Eu3Ga2As4 (C2/c) was studied in r²SCAN+rVV10, where its elastic constant C44 equals 22.8 GPa, its elastic constant C55 equals 28.2 GPa, its elastic constant C66 equals 32.3 GPa, its elastic constant C15 equals 0.3 GPa, its elastic constant C25 equals -1.0 GPa and its elastic constant C35 equals -11.1 GPa. LaIrGa2 (P21/m, #11) was studied in DFT-r2SCAN, where its elastic constant C46 equals -3.8 GPa. Cs4RuO4 (C2/m, #12) was studied in r²SCAN+rVV10, where its elastic constant C46 equals -2.6 GPa. InZr4N2S (P-6m2, #187) was studied in DFT-r2SCAN, where its elastic constant C11 equals 252 GPa, its elastic constant C12 equals 107 GPa, its elastic constant C13 equals 104 GPa, its elastic constant C33 equals 272 GPa and its elastic constant C44 equals 104 GPa. Within r²SCAN+U, V5W3O20 (P-1) is found to have an elastic constant C11 of 289 GPa, an elastic constant C12 of 68.6 GPa, an elastic constant C13 of 107 GPa, an elastic constant C22 of 121 GPa, an elastic constant C23 of 89.8 GPa and an elastic constant C33 of 220 GPa. Within DFT-r2SCAN, Ba2InSn6 (P-3m1, #164) is found to have an elastic constant C11 of 59.5 GPa, an elastic constant C12 of 31.9 GPa, an elastic constant C13 of 25.9 GPa, an elastic constant C33 of 67.7 GPa, an elastic constant C44 of 19.1 GPa and an elastic constant C14 of -0.8 GPa. Within DFT-r2SCAN, Y3Pt2Si4 (C2/m) is found to have an elastic constant C11 of 178 GPa, an elastic constant C12 of 92.3 GPa, an elastic constant C13 of 73.6 GPa, an elastic constant C22 of 214 GPa, an elastic constant C23 of 96.6 GPa and an elastic constant C33 of 192 GPa. Within DFT-r2SCAN, Ti3Mn2Al (P4/mmm, #123) is found to have an elastic constant C11 of 312 GPa, an elastic constant C12 of 82.8 GPa, an elastic constant C13 of 104 GPa, an elastic constant C33 of 241 GPa, an elastic constant C44 of 63.8 GPa and an elastic constant C66 of 83.6 GPa. Within DFT-r2SCAN, Ti3VFe8 (R3m, #160) is found to have an elastic constant C11 of 269 GPa, an elastic constant C12 of 89.2 GPa, an elastic constant C13 of 71.1 GPa, an elastic constant C33 of 290 GPa, an elastic constant C44 of 75.2 GPa and an elastic constant C14 of -25.3 GPa. InPO4·H2O (P-1, #2) was studied in DFT-r2SCAN, where its elastic constant C44 equals 32.0 GPa, its elastic constant C55 equals 28.6 GPa, its elastic constant C66 equals 56.2 GPa, its elastic constant C14 equals -5.3 GPa, its elastic constant C15 equals -5.8 GPa and its elastic constant C16 equals -9.5 GPa. Within r²SCAN+U, CaMn(PO4)2 (P-3) is found to have an elastic constant C11 of 140 GPa, an elastic constant C12 of 25.5 GPa, an elastic constant C13 of 51.1 GPa, an elastic constant C33 of 102 GPa, an elastic constant C44 of 46.5 GPa and an elastic constant C14 of 6.9 GPa. Fe4RhAl5 (Pmmm, #47) was studied in DFT-r2SCAN, where its elastic constant C44 equals 117 GPa, its elastic constant C55 equals 102 GPa and its elastic constant C66 equals 148 GPa.